Computed values

[HSE06] ordered Ga0.25Al0.75P (P-43m), Ag dopant on a Ga site, an ordered alloy: 300 K emission peak width (FWHM) for capture of a CBM electron by the -1 charge state = 0.25 eV
[DD-RSH-CAM] ordered Mg0.5Zn0.5O (Pmc2_1), In dopant on a Mg site, an ordered alloy (remark: a lower state may be missing; this method missed its lab check on levels): emission FWHM at 300 K for hole capture in charge state 0 = 0.45 eV
[HSE06] rhombohedral yttrium oxide fluoride, Nb dopant on an Y site: emission FWHM at 300 K for hole capture in charge state +1 = 0.79 eV
[HSE06] Al7 B1 N8 (Cm), Ir dopant on an Al site, an ordered alloy, on the 4b site with 4 N neighbours at a mean 1.90 Å: emission FWHM at 300 K for hole capture in charge state -1 = 0.64 eV
[HSE06] ordered AlSb0.75As0.25 (P-43m), Ru interstitial defect, an ordered alloy (remark: a lower state may be missing; this method missed its lab check on levels): 300 K emission peak width (FWHM) for capture of a CBM electron by the +1 charge state = 0.21 eV
[HSE06] wurtzite cadmium(II) selenide (P6_3mc), vanadium dopant on a Cd site (remark: this method missed its lab check on levels): emission FWHM at 300 K for hole capture in charge state 0 = 0.35 eV
[HSE06] ordered ZnSe0.25S0.75 (P-43m), Sb dopant on a S site, an ordered alloy (remark: not checked against measurements): 300 K emission peak width (FWHM) for capture of a CBM electron by the 0 charge state = 0.39 eV
[HSE06] monoclinic diarsenic triselenide (P2_1/c), I dopant on a Se site, on the 4e site with 2 As neighbours at a mean 2.43 Å (remark: a charge may not be stable; this method missed its lab check on levels): emission FWHM at 300 K for hole capture in charge state 0 = 0.36 eV
[DD-RSH-CAM] HfSiO4 (I41/amd), Bi on Si's site (remark: this method missed its lab check on levels): 300 K emission peak width (FWHM) for capture of a CBM electron by the 0 charge state = 0.76 eV
[HSE06] ordered Ga0.125Al0.875N (Cm), Ca dopant on a Ga site, an ordered alloy (remark: a lower state may be missing; not checked against measurements): 300 K emission peak width (FWHM) for capture of a CBM electron by the 0 charge state = 0.61 eV
[HSE06] ordered Mg0.75Cd0.25Te (P-43m), Pt dopant on a Mg site, an ordered alloy: emission FWHM at 300 K for hole capture in charge state -1 = 0.29 eV
[HSE06] ceria (ceric oxide) (Fm-3m), P interstitial defect (remark: a lower state may be missing; an unsure finite-size correction; this method missed its lab check on levels): emission FWHM at 300 K for hole capture in charge state +4 = 0.67 eV
[HSE06] CuAu-ordered GaAlAs2 (P-4m2), P on Ga's site, an ordered alloy: 300 K emission peak width (FWHM) for capture of a CBM electron by the +2 charge state = 0.25 eV
[HSE06] MgZn7Se8 (F-43m), C on Zn's site, an ordered alloy, on the 24g site with 4 Se neighbours at a mean 2.46 Å: emission FWHM at 300 K for hole capture in charge state 0 = 0.50 eV
[DD-RSH-CAM] ferroelectric lithium metaniobate (R3c), Sc dopant on a Li site: emission FWHM at 300 K for hole capture in charge state +1 = 0.68 eV
[DD-RSH-CAM] CaF2 (Fm-3m), Er on Ca's site (remark: a lower state may be missing; this method missed its lab check on levels): emission FWHM at 300 K for hole capture in charge state 0 = 0.84 eV
[HSE06] InAl3As4 (P-43m), Cu on In's site, an ordered alloy (remark: this method missed its lab check on levels): 300 K emission peak width (FWHM) for capture of a CBM electron by the -1 charge state = 0.24 eV
[HSE06] ordered Hf0.5Zr0.5O2 (Cmmm), Pt dopant on a Zr site (remark: a charge may not be stable): emission FWHM at 300 K for hole capture in charge state -1 = 0.82 eV